Computed values

* thermal ALD of Ni2Si on Ni-terminated δ-Ni2Si(100) (axes b < a < c) from Ni(tmeda)Cl2, then Si2Cl6, then H2, doses: 10 Pa for 2 s then 100 Pa for 10 s then 100 Pa for 10 s, with 5 s purges, tmeda: tetramethylethylenediamine: a mean-field microkinetic model on rev-vdW-DF2 (worse than guessing on published processes) (remark: this model missed its lab check; growth from the precursor alone may be false; the model has no sink for the precursor's carbon, so any that stays limits growth; self-limited growth; the amount may depend on the film's assumed reach) net Ni gain per ALD cycle at a substrate temperature of 100 °C 1.9 atoms/nm², net Si gain per ALD cycle at a substrate temperature of 100 °C 0.92 atoms/nm², net Ni gain per ALD cycle at a substrate temperature of 200 °C 5.0 atoms/nm², net Si gain per ALD cycle at a substrate temperature of 200 °C 2.4 atoms/nm², net Ni gain per ALD cycle at a substrate temperature of 300 °C 15 atoms/nm², net Si gain per ALD cycle at a substrate temperature of 300 °C 7.7 atoms/nm²
* amorphous multicomponent oxide with In, Ga and Zn cations in a mole ratio of 1:3:2, Zn atom (bonded to 4 O at 1.96 to 2.04 Å), defect-free, quenched sample 7: LAK on r2SCAN geometries (remark: such values missed their lab check; a learned potential made the glass) ⁶⁷Zn quadrupolar coupling constant C_Q 31.6 MHz
* oxygen interstitial (O_i) in a-In-Ga-Zn-O with In:Ga:Zn = 1:2:1, at a site where it rests at charge 0 as a peroxide ion, with O bonded to Ga at 1.89 Å, Zn at 2.09 Å, and O bonded to Zn at 2.03 Å, In at 2.16 Å: DFT-HSE06 (remark: a learned potential made the glass; not checked against measurements, and a related check on crystals missed; the RPA puts such levels lower in energy; one site in one model) (0/2−) charge transition level below the CBM 1.12 eV
* CH2CCH* → CHCCH* + H* on Co/Si-terminated CoSi2(110): RPBE//rev-vdW-DF2 (remark: not checked against measurements) ΔE_rxn (species adsorbed separately) 0.59 eV